Formula, Space group, Case, Functional, Remark, Result
α-quartz SiO2, -, "C on the O site complexed with B on the Si site (CO–BSi), charge 0, spin 1/2, about C1 symmetry, nucleus: C with 1 O at 1.38 Å, 1 B at 1.55 Å and 1 Si at 1.85 Å, part of the defect and with the most spin", r2SCAN on HSE06 geometries, -, net spin on the atom (in its Voronoi cell) 0.738 electrons
NbSi2, "P6222, no. 180", Nb excess of 0.2 at.%, RPBE + transition-state theory with r2SCAN vibrations, the same calculation in r2SCAN missed its lab check on diffusion in compounds; a lower path may exist, Arrhenius activation energy at 300 °C of the net-transport (not tracer) diffusivity of Si (in the basal plane) 1.67 eV; log10 of the net-transport (not tracer) diffusivity of Si in cm²/s at 100 °C (in the basal plane) -25.3; log10 of the net-transport (not tracer) diffusivity of Si in cm²/s at 300 °C (in the basal plane) -17.4; log10 of the net-transport (not tracer) diffusivity of Si in cm²/s at 400 °C (in the basal plane) -15.3
additional In atom in F-doped silica glass (SiOF) with 7% F, -, "in charge state +3, E_F = (E_VBM + E_CBM)/2, averaged over the most favourable site per cell", HSE06 on r2SCAN geometries, not checked against measurements; the glass is a bond-switching model, solution energy (against a free In atom) 4.47 eV
"aqueous conversion of [Ru(C2H5O7P2)(H2O)4] (octahedral, doublet, ligand bound by 2 phosphoryl O, protonated at alcohol O and phosphoryl O) to [Ru(C2H6O7P2)(OH)(H2O)3] (octahedral, doublet, ligand bound by 2 phosphoryl O, protonated at alcohol O and phosphoryl O ×2)", -, "balanced by liquid water; ligand, in any protonation state: 1-hydroxyethane-1,1-diphosphonate", ωB97M-V/SMD//B3LYP-D4 with no outer waters, not checked against measurements, standard Gibbs energy change at 25 °C 2.8 kJ/mol
GaSb, -, "H on the Sb site (HSb), 1E20 defects/cm3 of charge -2, H shifted off its lattice site (interstitial-like, adjacent vacancy), phonon scattering by carriers not included", r2SCAN + T-matrix and Boltzmann transport, "this method missed its lab check on dopants that give free carriers; the defect's scattering is probably a little low; rough, as an atom is too loosely held to be harmonic", mean phonon-defect scattering rate from the force-constant change alone (0.5 THz) 1.1 ns⁻¹; mean phonon-defect scattering rate from the force-constant change alone (1 THz) 190 ns⁻¹; mean phonon-defect scattering rate from the force-constant change alone (1.5 THz) 110 ns⁻¹; mean phonon-defect scattering rate from the force-constant change alone (2 THz) 100 ns⁻¹; mean phonon-defect scattering rate from the force-constant change alone (3 THz) 130 ns⁻¹
electron-attachment-induced CO loss from gas-phase IrCl(CO) giving IrCl⁻, -, -, CCSD(T)//ωB97X-D3(BJ), not checked against measurements; a ground state's spin is unsure, thermochemical threshold energy at 0 K 0.55 eV
unpassivated clean GaN(10-10) surface, -, "reaction In (adatom) + Ga (top layer) → In (top layer) + Ga (adatom) (incorporation of an adatom), periodic surface cell, 1.32 nm²", r2SCAN+rVV10, -, mean length of the In atom's bonds to the host (in the top layer) 2.35 Å
amorphous SiBCN with 8% H (modelled as Si28B24N54C8H10), -, "reaction Si-C + HBr → Si-Br + H-C of one molecule with one Si-C bond, at one 1.89 Å bond picked for a low transition state and as typical, with the attacked Si bonded to 2 N and 2 C, and the leaving C to 1 B and 3 Si at angles of 81°, 103° and 115° to the bond", r2SCAN+rVV10, this method missed its lab check on reaction energies; the glass is a bond-switching model; other bonds change too; this glass's gap and easiest reactions may be those of defects; the molecule splits at another bond first, "free energy of reaction (each gas at 1 bar, 25 °C) 0.54 eV; free energy of reaction (each gas at 1 bar, 400 °C) 1.13 eV; free energy of reaction (each gas at 1 bar, 900 °C) 1.89 eV"
hydroxylated anatase TiO2(001) surface (4.7 terminal OH/nm²), -, "O atom (in C6H15O3Ti; bonded to C and Ti, and to Ti of the surface) of the adsorbed product of the step O-Ti(OiPr)3* + H2O → O-Ti(OH)(OiPr)2* + iPrOH (earlier: Ti(OiPr)4 binds at O-H and loses OiPr as iPrOH), at a coverage of 0.78/nm²", HSE06 ΔSCF on r2SCAN+rVV10 geometries, not checked against measurements; the real surface's full reconstruction is left out; the product may have lower forms, core-level O 1s binding-energy shift (relative to O bonded to C and Ti in gaseous Ti(OiPr)4) 0.28 eV
reaction TiCpCl* → Ti(Cp)* + Cl* on Si-terminated C49-TiSi2(021) (axes a < c < b), -, -, r2SCAN+rVV10//rev-vdW-DF2, "the same calculation in rev-vdW-DF2 missed its lab check; the surface itself rearranges; the saddle has no imaginary mode on a rigid slab; the barrier may be far too high, as the path may not begin at the reactant's lowest pose", activation barrier from the adsorbed reactant 0.69 eV
InGaZnO4 in the amorphous phase, -, "O atom (bonded to 1 In, 1 Ga and 1 Zn; 3.01 Å from the defect) at interstitial H (charge -1; as H on metal; nearest metals Ga at 1.7 Å, Zn at 1.7 Å, Zn at 2.8 Å, Ga at 3.1 Å and Zn at 3.2 Å)", r2SCAN, "not checked against measurements; a learned potential made the glass; usually not the lowest form at this charge; without the cell's charged background, about 0.2 eV higher per unit of positive charge; with the core hole its sign may differ", initial-state O 1s binding-energy shift (relative to its element's mean in the defect-free film) -0.05 eV; initial-state O 1s binding-energy shift (relative to the same atom without the defect) 0.10 eV
GaN, -, "Ga monovacancy complexed with F on the N site (VGa–FN), charge -1, Cs symmetry, atom: the defect's F, with 3 Ga as neighbours", PBEsol at r2SCAN's lattice, -, "single-atom (Einstein) wavenumber (stiffest axis, with all other atoms held, 72-site cell, one k-point) 292 cm-1"
intermediate in the aqueous cleavage of the Ge-Te bond of GeH2(OH)-TeGeH3 (a cluster model of GeTe) by acid hydrolysis with H3O⁺, -, "3 further explicit waters, etchant at 1 mol/L, direct path with no adduct; at this point: with the bond whole", B3LYP-D4/C-PCM, -, Ge-Te distance (bond to the leaving group) 2.669 Å
"decomposition SiCl2I2* → SiCl2I* + I* over MnP-structured RhSi (011), Si termination, axes b < a < c", -, -, harmonic transition-state theory on RPBE//rev-vdW-DF2, "the reactant is unbound in this method, so this means little", log10 of the forward rate constant in s⁻¹ (200 °C) 10.3; log10 of the forward rate constant in s⁻¹ (300 °C) 10.7; log10 of the forward rate constant in s⁻¹ (400 °C) 11.0
Si(100)-(2×1) with one H on each dimer atom and adsorbed HCHO, -, "coverage 0.85 per nm², reacted: CH3O (with H from the surface, on Si)", rev-vdW-DF2//r2SCAN+rVV10, not checked against measurements; other products may be lower, reactive adsorption energy from the gas (negative if exothermic) -1.91 eV
cleavage of free Fe(CO)(NO)2⁺ into Fe(CO)(NO) and NO with the charge remaining on Fe(CO)(NO), -, -, ωB97M-V//ωB97X-D3(BJ), not checked against measurements; spin-contaminated; a ground state's spin is unsure, dissociation energy at 0 K 1.21 eV
[SiF6]²⁻(aq), -, "six-coordinate octahedral, total spin 0", ωB97M-V/SMD//B3LYP-D4 with no outer waters, -, intrinsic atomic orbital charge on Si 2.02 e; mean intrinsic atomic orbital charge per F ligand -0.67 e
cesium–platinum neutral-atom pair in isolation, -, "lowest potential curve found, separated-atom asymptote set to zero", scalar-relativistic MP2, "not checked against measurements; lacks spin-orbit coupling, which matters here", interaction energy (1.2 Å apart) 138.2 eV; interaction energy (1.3 Å apart) 87.25 eV; interaction energy (1.4 Å apart) 54.77 eV; interaction energy (1.5 Å apart) 33.82 eV; interaction energy (1.6 Å apart) 20.19 eV; interaction energy (1.8 Å apart) 5.617 eV
HfCl4 adsorbed on Ru(0001)-(2×2)-O with 0.25 ML O in hcp hollows, -, "undissociated, 0.99 molecules/nm²", r2SCAN+rVV10, -, deformation energy of the surface 0.56 eV; deformation energy of the adsorbate 2.02 eV; interaction energy of the deformed adsorbate and surface -5.38 eV; nonlocal dispersion term of the adsorption energy -0.83 eV; zero-point energy change on adsorption 0.02 eV; highest harmonic wavenumber of the adsorbate 368 cm-1
O-vacancy defect in a-In-Ga-Zn-O of metal composition In:Ga:Zn = 1:1:2 (atomic), -, "simulation cell of 162 atoms, sample ID 7", r2SCAN, a learned potential made the glass; not checked against measurements; corrected for the glass's own relaxation, long-range migration barrier from the deepest site (charge +2) 1.38 eV
chromium–osmium neutral-atom pair in isolation, -, "lowest potential curve found, separated-atom asymptote set to zero", scalar-relativistic ωB97M-V, not checked against measurements, interaction energy (0.7 Å apart) 687.5 eV; interaction energy (0.8 Å apart) 384.8 eV; interaction energy (0.9 Å apart) 221.0 eV
gas-phase reaction GeMe3 → GeMe2 + Me, -, -, r2SCAN-D4//PBE0-D3(BJ), a structure keeps a stray imaginary mode, bond dissociation enthalpy at 298 K 205.4 kJ/mol
a-InGaZnO (In:Ga:Zn = 2:1:2), -, "O atom (bonded to 2 Ga and 1 Zn; 2.77 Å from the defect) at an O vacancy holding one H (charge -1; as H on metal; the missing O was bonded to 2 Ga and 1 Zn; nearest metals Zn at 1.7 Å, Ga at 1.8 Å, Ga at 2.6 Å, Zn at 2.9 Å and In at 3.2 Å)", HSE06 on r2SCAN geometries, "such values missed their lab check; a learned potential made the glass; it may ionize in a larger cell; metals trap two of the electrons, and in HSE06 such forms are almost never as stable as charge +1; includes a lasting rearrangement of the glass", quadrupole coupling C_Q of ¹⁷O 4.92 MHz
"a-SiOCN (11 at.% H, Si40O40N18C10H14 supercell)", -, "one H2O molecule, at the migration bottleneck of one glass model, inside a ring with 7 Si, 2 N and 5 O members, centred 1.33 Å from the nearest atom before gas insertion, tightest contact 1.40 Å from guest H to host O", rev-vdW-DF2 on r2SCAN+rVV10 geometries, "not checked against measurements; the glass is a bond-switching model; for the intact gas, which may also react with the glass", "barrier to permeation (highest point of the easiest path through the glass, relative to the free gas) 0.71 eV; barrier to diffusion (highest point of the easiest path through the glass, relative to the lowest site) 1.31 eV"